DFT-r2SCAN run on Ni4Ti4Ge7 (space group I4/mmm, No. 139) finished: heat of formation = -0.52 eV/atom
DFT-r2SCAN run on ZnAu2Ca2 (space group Immm, No. 71) finished: volume-normalized absorption cross section of a small nanosphere in water (400–700 nm) = 32 μm²/μm³, volume-normalized absorption cross section of a small nanosphere in water (700–1350 nm) = 4.9 μm²/μm³
r2SCAN+rVV10 run on PdSr5P (space group P2_1/m, No. 11) finished: electric field gradient Vzz at P = -2.02 ×10²¹ V/m², EFG asymmetry (P) = 0.47
DFT-r2SCAN run on MnMg2GdH8 (space group P-3m1, No. 164) finished: μ_0M_s = 0.79 T